Simulation summary

Formula & Case & Theory & Remark & Arrhenius desorption activation energy of the intact molecule at 250 °C [eV] & 150 °C rate constant for desorption as the intact molecule, as log10(k/s⁻¹) & 250 °C rate constant for desorption as the intact molecule, as log10(k/s⁻¹) & 350 °C rate constant for desorption as the intact molecule, as log10(k/s⁻¹) & 450 °C rate constant for desorption as the intact molecule, as log10(k/s⁻¹) \\
\hline
aminated (001) surface of monoclinic HfO2 with bridging NH2 and OH densities of 3.8 and 3.8 nm⁻², respectively & tetrakis(dimethylamido)hafnium adsorbed, 1.06 nm² surface unit cell & transition-state theory on HSE06-D3(BJ)//r2SCAN+rVV10 & not checked against measurements; crowded by its periodic images; the slab has a lower form & 1.53 & 5.6 & 9.1 & 11.5 & 13.2 \\